Computed values

optB88-vdW//rev-vdW-DF2 predicts that Si2H6* → SiH3SiH2* + H* on I-precovered, Si-terminated NbSi2(10-12) (5.2 I/nm²) (1.53 nm² of surface per periodic cell) (remark: not checked against measurements; the surface itself rearranges; an adsorbed state may be short-lived; the layer rearranges into a higher form than its reference, and a lower one may exist) has a reaction energy relative to isolated adsorbed species, without coadsorbate interactions of -0.62 eV. r²SCAN+rVV10//rev-vdW-DF2 predicts that HCHO* → HCO* + H* on Ru(0001) at a TMM precoverage of 2.9 nm⁻² (1.02 nm² cell, tmm: trimethylenemethane) (remark: not checked against measurements; an adsorbed state may be short-lived) has a reaction energy relative to isolated adsorbed species, without coadsorbate interactions of -0.27 eV. rev-vdW-DF2 predicts that the reaction cyclo[CCCHCHCH]* → CHCHCHCC* on Al/Cu-terminated η2-CuAl(001) (axes b < c < a) (remark: not checked against measurements; the surface itself rearranges) has a reaction energy relative to isolated adsorbed species, without coadsorbate interactions of 1.26 eV. r²SCAN+rVV10//rev-vdW-DF2 predicts that the elementary step *CH3CHCH2 → *CH3CHCH + *H over Sc/Si-terminated ScSi(010) (lattice parameters ordered c < a < b) (remark: not checked against measurements) has a reaction energy relative to isolated adsorbed species, without coadsorbate interactions of -0.01 eV. r²SCAN+rVV10//rev-vdW-DF2 predicts that the reaction H2O2* → OOH* + H* on Ir(111) precovered with 1.9 (MeCp) per nm² (1.61 nm² cell) (remark: not checked against measurements; an adsorbed state may be short-lived) has a reaction energy relative to isolated adsorbed species, without coadsorbate interactions of -0.33 eV. rev-vdW-DF2 gives the reaction Al(CH3)3F* → Al(CH3)2F* + CH3* on Al-terminated D023-ZrAl3(110) (remark: this method puts whole depositions too far uphill) a reaction energy relative to isolated adsorbed species, without coadsorbate interactions of -0.50 eV. rev-vdW-DF2 predicts that the reaction CH3CHCHC* → CH2CHCHC* + H* on Si-terminated hexagonal MoSi2(10-11) (remark: not checked against measurements) has a reaction energy relative to isolated adsorbed species, without coadsorbate interactions of 0.04 eV. rev-vdW-DF2 gives the reaction cyclo[CH2CH2CH2CH2CH2]* → cyclo[CH2CH2CH2CH2CH]* + H* on Si-terminated HfSi(210) (axes b < c < a) (remark: not checked against measurements) a reaction energy relative to isolated adsorbed species, without coadsorbate interactions of 0.49 eV. HSE06-D3(BJ)//r²SCAN+rVV10 predicts that the etch step (*N)2(*NH)SiF + HF(g) + NH3(g) → (*N)2SiF2···*NH2 + NH3(g) (HF adding across the Si-N back bond (to *NH), with NH3 as the proton's relay) on β-Si3N4(0001) with 6.0 OH and 6.0 NH per nm² (1.50 nm² cell) (remark: not checked against measurements; the surface is metastable, as it has a lower form) has an energy of reaction between the separated reactants and the separated products of 0.33 eV, a final-state energy before desorption, relative to the separated reactants of -0.53 eV and a desorption energy of the volatile product of 0.87 eV. HSE06-D3(BJ)//r²SCAN+rVV10 predicts that the reaction O-H* + ZrCp(NMe2)3 → O-Zr(C5H5)(NMe2)2* + HNMe2 (first ligand exchange) on α-Al2O3(0001) after chlorination, bearing 5.1 terminal Cl and 5.1 bridging OH per nm² (cell cross-section 1.37 nm² parallel to the surface) (remark: not checked against measurements) has a product-complex energy relative to the separated reactants (products adsorbed, not yet desorbed) of 1.33 eV. optB88-vdW//rev-vdW-DF2 predicts that Rh(CH2CHCH2)(ads) → Rh(ads) + CH2CHCH2(ads) on Rh(100) (remark: this method puts whole depositions too far uphill) has a reaction energy relative to isolated adsorbed species, without coadsorbate interactions of -0.08 eV. RPBE//r²SCAN+rVV10 gives the reaction C3H7* → H* + C3H6(g) (β-hydride elimination; the group's β H atom goes to a surface Ge atom that is two bonds from its site) at the two atoms of one dimer (Ge-C3H7 and Ge-H) on otherwise clean Si(001)-2×1, with its top layer of Ge (2.36 nm² cell) (remark: not checked against measurements; a state with two lone dangling bonds may have a lower, spin-polarized form) a reaction energy to the separated products of 1.34 eV, a reaction energy with the products still adsorbed of 1.17 eV and an E_des of the gas-phase product of 0.16 eV. r²SCAN+rVV10//rev-vdW-DF2 predicts that the decomposition of adsorbed SiH3CH3 to adsorbed SiH2CH3 and adsorbed H on silicon-terminated Mo3Si(110) with 8.9 preadsorbed silicon atoms per square nanometer (1.35 nm² of surface per periodic cell) (remark: not checked against measurements) has a reaction energy relative to isolated adsorbed species, without coadsorbate interactions of -1.19 eV. rev-vdW-DF2 predicts that the formation of Ta(CH3CH(CH2)CH3)Br4* and Al(CH3CH(CH2)CH3)2Br* from TaBr4* and Al(CH3CH(CH2)CH3)3Br* on the Al-terminated (110) facet of Al3Ta (remark: this method puts whole depositions too far uphill) has a reaction energy relative to isolated adsorbed species, without coadsorbate interactions of 0.63 eV. optB88-vdW//rev-vdW-DF2 gives the step H2* + Cl* → HCl* + H* on Co/Si-terminated CoSi(100) at a pre-existing Cl coverage of 8.5 per nm² (1.17 nm² of surface per periodic cell) (remark: not checked against measurements; the surface itself rearranges; the layer rearranges into a higher form than its reference, and a lower one may exist) a reaction energy relative to isolated adsorbed species, without coadsorbate interactions of -0.36 eV. rev-vdW-DF2 on r²SCAN+rVV10 geometries gives the reaction Nb-O + NH3 → Nb-NH2 + H-O of one molecule with one Nb-O bond in Nb2O5 in non-crystalline form (one representative bond, d(Nb–O) = 2.01 Å, forming ∠Nb–O–Nb = 105° and 124°, attacked Nb bound to 5 O, leaving O to 3 Nb) (remark: the same calculation in r2SCAN+rVV10 missed its lab check on reaction energies; a learned potential made the glass; other bonds change too; the search is unsure in glasses with a metal) a product-state energy with the free molecule plus empty glass as the zero of energy (negative = more stable) of 0.45 eV. HSE06-D3(BJ)//r²SCAN+rVV10 predicts that the etch step (*Ge)GeCl3 + H(g) → *Ge• + GeHCl3(g) (H• breaking the last Ge-Ge back bond) on Ge(111) with a full layer of H, one on each top Ge atom (simulation cell with a 1.25 nm² cross-section parallel to the surface) (remark: not checked against measurements; its electronic state is in doubt) has an energy of reaction between the separated reactants and the separated products of -0.11 eV, a final-state energy before desorption, relative to the separated reactants of -0.54 eV and a desorption energy of the volatile product of 0.43 eV. r²SCAN+rVV10//rev-vdW-DF2 gives the surface reaction Mo(NH)Br4(ads) → Mo(HBr)NBr3(ads) on Mo/N-terminated β-Mo2N(001) (remark: this method puts whole depositions too far uphill) a reaction energy relative to isolated adsorbed species, without coadsorbate interactions of 1.38 eV. RPBE//rev-vdW-DF2 gives the reaction AlH(CH3)2* → Al(CH3)2* + H* on Al-terminated Al3Ti(110) precovered with 8.6 CH3 per nm² (1.4 nm² of surface per periodic cell) (remark: this method puts whole depositions too far uphill; an adsorbed state may be short-lived; the layer rearranges into a lower form than its reference; the surface itself rearranges; the layer has a lower arrangement that the search missed; the layer is metastable) a reaction energy relative to isolated adsorbed species, without coadsorbate interactions of 2.79 eV. RPBE//r²SCAN+rVV10 gives the reaction C(CH3)3* → H* + CH2C(CH3)2(g) (β-hydride elimination; the group's β H atom goes to a surface As atom that is bonded to its site) at two bonded surface atoms (Ga-C(CH3)3 and bare As) on otherwise clean GaAs(111)A (2×2) (cell cross-section 1.66 nm² parallel to the surface) (remark: not checked against measurements) a ΔE_rxn (separated products) of 1.15 eV, a ΔE_rxn (adsorbed products, before desorption) of 1.71 eV and a desorption energy of the gas-phase product of -0.55 eV. HSE06-D3(BJ)//r²SCAN+rVV10 gives the etch step (*C)Si(OH)3 + H2O(g) + H2O(g) → *CH + H2O(g) + Si(OH)4(g) (H2O breaking the last Si-C back bond, with a second H2O as the proton's relay; once the site has reacted with 2 H2O) on 4H-SiC(0001), with one H on each top Si atom (0.98 nm² cell) (remark: not checked against measurements; may include the relief of strain in an etched pit; on the hexagonally stacked one of this polytype's two terraces; other bonds change too) a net energy change from isolated reactants to isolated products of -2.64 eV, an adsorbed product complex energy with respect to the isolated reactants of -3.60 eV and a total desorption energy of the two gaseous products of 0.96 eV. RPBE//rev-vdW-DF2 predicts that the reaction Al(acac)Cl2* → Al(acac)Cl* + Cl* on Al-terminated Ni2Al3(10-11) (acac: acetylacetonate) (remark: this method puts whole depositions too far uphill) has a reaction energy relative to isolated adsorbed species, without coadsorbate interactions of -0.45 eV. PBE0-D3(BJ) on r²SCAN+rVV10 geometries predicts that the reaction Si-O + HCl → Si-Cl + H-O of one molecule with one Si-O bond in borophosphosilicate glass with three B and two P to 14 Si (modelled as Si28B6P4O75) (at one 1.61 Å bond picked as typical, with the attacked Si bonded to 4 O, and the leaving O to 2 Si at an angle of 150° to the bond) (remark: the same calculation in r2SCAN+rVV10 missed its lab check on reaction energies; the glass is a bond-switching model) has a product-state energy with the free molecule plus empty glass as the zero of energy (negative = more stable) of 0.93 eV. r²SCAN+rVV10//rev-vdW-DF2 predicts that the reaction SiH3CH3* → CH3* + SiH3* on Ru/Si-terminated CsCl-type RuSi(110) precovered with 6.2 CO per nm² (0.97 nm² of surface per periodic cell) (remark: not checked against measurements; it may split as it lands; the surface itself rearranges) has a reaction energy relative to isolated adsorbed species, without coadsorbate interactions of 0.13 eV. rev-vdW-DF2//r²SCAN+rVV10 gives the reaction O-H* + TiCl4 → O-TiCl3* + HCl (first ligand exchange) on GaN(0001) with OH on 75% and H2O on 25% of the top-layer Ga atoms (cell cross-section 1.05 nm² parallel to the surface) (remark: not checked against measurements; the polar slab has an unscreened field) an E_rxn at the most stable site found (separated products vs. separated reactants) of -0.94 eV. RPBE//rev-vdW-DF2 gives HI* → H* + I* on CO-precovered Mo(110) (12.5 CO/nm²) (1.12 nm² of surface per periodic cell) (remark: not checked against measurements) a reaction energy relative to isolated adsorbed species, without coadsorbate interactions of 0.35 eV. r²SCAN+rVV10//rev-vdW-DF2 predicts that the step in which adsorbed cyclo[CH(SiH2)CHCHCHCH] gives up H to the Si/Ti-terminated TiSi2(131) surface of the C54 phase (axes a < b < c), leaving cyclo[CH(SiH)CHCHCHCH]* (remark: not checked against measurements; an adsorbate has partly split) has a reaction energy relative to isolated adsorbed species, without coadsorbate interactions of -0.16 eV. rev-vdW-DF2 on r²SCAN+rVV10 geometries gives the reaction Al-O + HBr → Al-Br + H-O of one molecule with one Al-O bond in amorphous Al3O3N (at one 1.74 Å bond picked for a low transition state, with the attacked Al bonded to 2 O and 2 N, and the leaving O to 3 Al at angles of 90° and 124° to the bond) (remark: the same calculation in r2SCAN+rVV10 missed its lab check on reaction energies; a learned potential made the glass; other bonds change too; the search is unsure in glasses with a metal; the molecule falls apart with no barrier; the attacked bond doesn't fully break) a product-state energy with the free molecule plus empty glass as the zero of energy (negative = more stable) of 1.17 eV. rev-vdW-DF2 on r²SCAN+rVV10 geometries predicts that the reaction In-O + NH3 → In-NH2 + H-O of one molecule with one In-O bond in InGaZnO4 in non-crystalline form (at one 2.27 Å bond picked for a low product, with the attacked In bonded to 5 O, and the leaving O to 1 Ga, 2 Zn and 1 In at angles of 90°, 95° and 118° to the bond) (remark: the same calculation in r2SCAN+rVV10 missed its lab check on reaction energies; a learned potential made the glass; other bonds change too; the search is unsure in glasses with a metal; the attacked bond doesn't fully break; includes a lasting rearrangement of the glass) has a product-state energy with the free molecule plus empty glass as the zero of energy (negative = more stable) of -0.03 eV. rev-vdW-DF2//r²SCAN+rVV10 predicts that the etch step (*Si)2(*SiI)SiI + F2(g) → (*Si)2SiIF + *SiIF (F2 breaking the Si-Si dimer bond) on dimerized Si(100)-(2×1) with one terminal Si-I bond per dimer atom (computational cell spanning 1.18 nm² in the surface plane) (remark: not checked against measurements; includes the strain of a crowded layer) has an E(product) − E(separated reactants) at the best site found of -6.61 eV. HSE06-D3(BJ)//r²SCAN+rVV10 predicts that the reaction H2O(g) + C2H5* → OH* + C2H6(g) (exchange with a surface group; the molecule's H atom bonds to the surface group's C atom, and the rest of the molecule stays on the surface) at a surface Al atom on otherwise clean AlN(10-10) (a neighbouring N bears H, 1.23 nm² cell) (remark: not checked against measurements) has an E(separated products) − E(separated reactants) of -1.07 eV. rev-vdW-DF2//r²SCAN+rVV10 predicts that the reaction OMe* → O* + CH3* (ligand's decomposition on a metal; following MeOH → OMe* + H) on clean Al(111) (cell cross-section 1.10 nm² parallel to the surface) (remark: not checked against measurements) has a reaction energy of -1.76 eV.